Task: estimate the optB88-vdW//rev-vdW-DF2 result for 5 Mo(N(CH3)2)4 + 3 SiH3CH3 → Mo5Si3 + 20 CH3NCH2 + 13 H2 + 3 CH4 (Mo5Si3 solid, all other species gaseous) (remark: this method missed its lab check, putting depositions too far uphill).
Answer: electronic reaction energy 13.09 eV, reaction free energy with each gas at 1 bar (200 °C) -9.07 eV, reaction free energy with each gas at 1 bar (300 °C) -12.99 eV and reaction free energy with each gas at 1 bar (400 °C) -16.93 eV

Q: What does rev-vdW-DF2 give for the reaction 6 HfN(s) + (CH3)2NNH2(g) → 2 Hf3N4(s) + 2 CH4(g) (remark: not checked against measurements)?
A: The electronic reaction energy is -3.54 eV, the reaction free energy with each gas at 1 bar (200 °C) is -4.15 eV, the reaction free energy with each gas at 1 bar (300 °C) is -4.24 eV and the reaction free energy with each gas at 1 bar (400 °C) is -4.33 eV.